First-principles data

DFT-PBE gives InSn₅ (F222) (-1% biaxial strain parallel to (001)) a maximum first-shell In–neighbour separation r_max of 3.195 Å and a strain perpendicular to the (001) plane of 0.880 %.
DFT-PBE gives Pt₃IrSi₄ (Pm) an avg. NN distance at the Ir site (10 neighbors) of 2.655 Å.
DFT-PBE gives ordered MgCdPBr₀.₅Cl₀.₅ (C2) (+1.5% [010] uniaxial strain) a unit cell dimension a of 13.45 Å, a lattice constant b of 6.403 Å, a lattice constant c of 5.971 Å, a volumetric mass density of 3.226 g cm⁻³, a mean nearest-neighbour (NN) spacing of 2.480 Å and a d_min(Cl–first shell) of 2.439 Å.
DFT-PBE predicts that ordered Ta₀.₅Nb₀.₅Al₅ (P312) (+0.75% biaxial strain parallel to (0001)) has a unit cell dimension a of 5.048 Å, a lattice constant c of 8.976 Å, a volumetric mass density of 4.557 g cm⁻³, a mean nearest-neighbour (NN) spacing of 2.800 Å, a d_min(Al–first shell) of 2.795 Å and a maximum first-shell Al–neighbour separation r_max of 2.967 Å.
DFT-r2SCAN predicts that a 2D slab of PbZrBr₆ (under an in-plane biaxial strain of +1.5%) has an energy relative to the unstrained structure of 1.228 meV/atom and an average in-plane stress (tensile positive) of 0.255 N/m.
PBE+D3(BJ) predicts that MoReTe4 (P-6m2) (at 3 GPa) has a unit cell dimension a of 3.435 Å, a lattice constant c of 13.18 Å, a volumetric mass density of 9.774 g cm⁻³, a mean nearest-neighbour (NN) spacing of 2.688 Å, a d_min(Re–first shell) of 2.682 Å and a maximum first-shell Re–neighbour separation r_max of 2.682 Å.
GW (G0W0@PBEsol) predicts that ordered In₀.₅Sc₀.₂₅Al₀.₂₅N (Cm) has a calculated E_gap of 2.10 eV.
PET-OMat-S (machine-learned potential) gives Co4AlSiO8 (F-43m) an average volume per atom of 10.0 Å^3/atom.
DFT-PBE gives ordered Mg₀.₂₅Cd₀.₂₅Zn₀.₅O (P3m1) (+1% [11-20] uniaxial strain) a unit cell dimension a of 3.360 Å, a lattice constant c of 10.94 Å, a volumetric mass density of 5.110 g cm⁻³, a mean nearest-neighbour (NN) spacing of 2.018 Å, a d_min(Zn–first shell) of 1.990 Å and a maximum first-shell Zn–neighbour separation r_max of 2.038 Å.
MACE-MPA-0 (machine-learned potential) predicts that TiGeSi (Fdd2) (+1.5% [010] uniaxial strain) has an average volume per atom of 15.1 Å^3/atom.
HSE06@PBE gives cubic CsPbBr₃ (Pm-3m) ([110], [001] shear strain component = +3.6%) a calculated Eg (direct) of 1.889 eV.
Experiment gives unstrained AgI (phase not stated) a band gap of 2.9 eV (298 K, direct). PBE+D3 predicts that rocksalt AgI (+0.8% biaxial strain parallel to (001)) has a calculated E_gap of 0.72 eV.